crystal  theory  remark  result
TiIr/AlN(10-10) Schottky contact  r2SCAN with HSE06 band edges  this method failed its lab check  electron barrier 2.58 eV; hole barrier 3.03 eV
a-Si₀.₉Y₀.₁O₁.₉₅ on top of 4H-SiC  r2SCAN with hybrid band edges  a learned potential made the glass; this method failed a lab check: barrier for electrons  electron barrier 2.963 eV